ordered SnSe$_{0.5}$Te$_{0.5}$, nanosheet, +2% biaxial strain in its plane / GGA-PBE (remark: doubtful) / harmonic average of the effective mass of holes over crystal directions: 0.092 m₀
SrHfO$_{3}$ in Imma, -1.5% biaxial strain in the (001) plane / GGA-PBE (remark: doubtful) / harmonic average of the effective mass of holes over crystal directions: 2.281 m₀
ordered Ge$_{1.5}$Si$_{1.5}$N$_{4}$ in Pm / GGA-PBE / harmonic average of the effective mass of holes over crystal directions: 1.269 m₀
ordered MoS$_{0.5}$Se$_{1.5}$ in P-3m1 / DFT-LDA / harmonic average of the effective mass of holes over crystal directions: 0.915 m₀
ordered Sn$_{0.25}$Si$_{0.75}$S$_{2}$ in C2, +3.6% shear strain between [010] and [001] / GGA-PBE (remark: doubtful) / harmonic average of the effective mass of holes over crystal directions: 1.000 m₀
Hf2TiSiO8 in I-4m2, +2.4% shear strain between [110] and [001] / GGA-PBE / harmonic average of the effective mass of holes over crystal directions: 4.235 m₀
YSc$_{2}$InN$_{4}$ in Pmm2 / AM05 / harmonic average of the effective mass of holes over crystal directions: 0.356 m₀
In$_{2}$GaAlSe$_{6}$ in Cm / GGA-PBE / harmonic average of the effective mass of holes over crystal directions: 0.776 m₀
Sc$_{2}$In$_{3}$AlN$_{6}$ in Fmmm / r²SCAN (remark: doubtful) / harmonic average of the effective mass of holes over crystal directions: 0.597 m₀
ordered Ti$_{0.5}$Zr$_{0.5}$S$_{2}$ in P3m1, +1.5% uniaxial strain along [11-20] / WC (remark: doubtful: the gap is so narrow that the bands may be inverted) / harmonic average of the effective mass of holes over crystal directions: 0.538 m₀
Mg$_{2}$Cd$_{3}$Sn$_{3}$O$_{8}$ in C2 / DFT-LDA / harmonic average of the effective mass of holes over crystal directions: 0.840 m₀
ordered CdS$_{0.6}$Se$_{0.4}$ in R3m / GGA-PBE / harmonic average of the effective mass of holes over crystal directions: 0.240 m₀